According to r2SCAN, Nb2O10TaV (Cm) (remark: doubtful: the cells may differ in a second way, such as a distortion that only some of them made, so their differences needn't come from the stated change) has a shortest V–neighbor distance in the first coordination shell of 1.654 angstrom and a longest V–X distance (X = first-shell neighbor) of 2.106 angstrom. According to PBE, Li2NbO6Ta (R-3) (remark: doubtful: it includes the strain energy of another functional's geometry) has a formation energy per atom of -2.6 eV/atom. According to MS2, orthorhombic Al6Mn has a density of states within about 0.4 eV of the Fermi energy of 0.286 states/eV per atom. According to LDA, an isolated sheet of cadmium iodide (CdI2) (both in-plane lattice constants changed by -2%) has a hole eff. mass (directional harmonic avg.) of 0.542 m₀, an E_strain of 5.403 meV per atom and a mean in-plane 2D stress (positive = tensile) of -0.895 N/m.